{"compound": "GeSc2Se2Te2", "space_group": "Imm2", "method": "HSE06", "calculated E_gap [eV]": 1.0}
{"compound": "CsInClBr", "space_group": "P4mm", "method": "GW (G0W0@PBE)", "calculated E_gap [eV]": 4.1}
{"compound": "Rb2BrI", "space_group": "P4/mmm", "method": "HSE06", "calculated E_gap [eV]": 5.0}
{"compound": "GeSiO4", "space_group": "P21/c", "method": "PBE0+D3(BJ)", "calculated E_gap [eV]": 4.8}